Simulation summary

DFT-PBEsol run on wurtzite aluminum nitride [#186], migration of the Ru interstitial, path: the lowest for long-range travel within one plane, charge +2 (remark: a rival form or path lies close; not checked against measurements) finished: activation volume for migration (positive when the barrier increases with pressure) = 6.4 Å³, slope of migration energy vs. tensile biaxial strain in the (001) plane = 45 meV/%, min. dE_m/dε over orientations (uniaxial stress ∥ [100], tensile ε > 0) = -53 meV/%, maximum strain derivative of the migration barrier over orientations, uniaxial stress along [100] (tensile strain positive) = 57 meV/%
HSE06 on r2SCAN geometries run on a-InGaZnO (In:Ga:Zn = 3:1:2), Zn atom (bonded to 4 O; 1.86 Å from the defect) at an O vacancy (charge +2; the missing O was bonded to 2 In and 2 Zn; nearest metals Zn at 1.9 Å, In at 2.2 Å, In at 2.3 Å, Zn at 2.5 Å and In at 3.6 Å) (remark: such values missed their lab check; a learned potential made the glass) finished: C_Q(⁶⁷Zn) = 33.5 MHz
DD-r2SCAN run on 4H-silicon carbide, Pt substitutional on Si, at the h site of Si, total magnetic moment 0 μ_B for q = +2 and 1 μ_B for q = +1 (remark: such values missed their lab check) finished: emission FWHM at 0 K for electron capture in charge state +2 = 0.36 eV
PBE0-D3(BJ) on r2SCAN+rVV10 geometries run on Si₃N₄ in non-crystalline form, one N2 molecule, deepest energy well in a single cell, centered 2.16 Å from the closest atom of the undisturbed matrix, with a closest N–N contact of 2.33 Å (remark: not checked against measurements; a learned potential made the glass; for the intact gas, which may also react with the glass) finished: solution energy E_sol (gas-phase reference, negative = bound) = 2.30 eV